First-principles data

Calculations on Sc2PCl3 (No. 123) with PBEsol yield a lattice constant a of 5.154 Å, a lattice constant c of 4.937 Å, a density of 2.877 g/cm³, a mean distance to the nearest neighbour of 2.505 Å, a shortest distance from Cl to its first shell of neighbours of 2.468 Å and a longest distance from Cl to its first shell of neighbours of 2.577 Å.